Calculated properties

1. TiIr4Al5 (P4/mmm): DFT (r2SCAN) mean density of states in a window of roughly ±0.2 eV centred on EF 0.258 states/eV per atom
2. monoclinic Pt₅Rh₂Mo₂(100) slab (No. 12), 16.5 Å thin film: DFT (r2SCAN) mean density of states in a window of roughly ±0.2 eV centred on EF 0.882 states/eV per atom
3. monoclinic Zn₃Ni₄Mn₂(001) slab (No. 12), 14.7 Å thin film: AM05 mean density of states in a window of roughly ±0.2 eV centred on EF 0.612 states/eV per atom, spin polarization near the Fermi level -8.56 %, maximum site-projected spin moment 3.005 μ_B
4. orthorhombic WV₂Si₆(001) slab (No. 21), 12.7 Å thin film: r²SCAN+SOC mean density of states in a window of roughly ±0.2 eV centred on EF 0.477 states/eV per atom, maximum site-projected spin moment 1.417 μ_B, magnitude of the largest atomic orbital magnetic moment 0.021 μ_B
5. orthorhombic In₂Y₃Sr(110) slab (No. 26), 14.0 Å thin film: optPBE-vdW mean density of states in a window of roughly ±0.2 eV centred on EF 0.989 states/eV per atom
6. purple plague (AuAl2) (Fm-3m), (311) surface, 16.3 Å film: vdW-DF2 mean density of states in a window of roughly ±0.2 eV centred on EF 0.414 states/eV per atom
7. Al₃IrCa₃Si₂, slab model of the (101̄0) surface, roughly 12 angstroms thick, using the ordered phase's crystallographic axes, outermost calcium atoms replaced by barium: HSEsol+SOC mean density of states in a window of roughly ±0.2 eV centred on EF 0.410 states/eV per atom
8. cubic InNiPdY(110) slab (No. 216), 9.3 Å thin film: hybrid DFT (HSE06) mean density of states in a window of roughly ±0.2 eV centred on EF 0.453 states/eV per atom
9. trigonal CdCrO₆I(112̄0) slab (No. 149), 10.2 Å thin film: DFT (PBEsol) (remark: not the ground state) mean density of states in a window of roughly ±0.2 eV centred on EF 0.242 states/eV per atom, spin polarization near the Fermi level 38.94 %
10. tetragonal RuW₂Ta₃(110) slab (No. 123), 9.0 Å thin film: r²SCAN+SOC mean density of states in a window of roughly ±0.2 eV centred on EF 0.730 states/eV per atom
11. Co2Ag (P-3m1), (10-11) surface, 6.7 Å film: DFT (PBEsol) mean density of states in a window of roughly ±0.2 eV centred on EF 1.014 states/eV per atom, spin polarization near the Fermi level -65.46 %, maximum site-projected spin moment 1.807 μ_B
12. hexagonal Ru₃Sc₃BP₂(101̄0) slab (No. 189), 22.6 Å thin film: r²SCAN+SOC mean density of states in a window of roughly ±0.2 eV centred on EF 0.321 states/eV per atom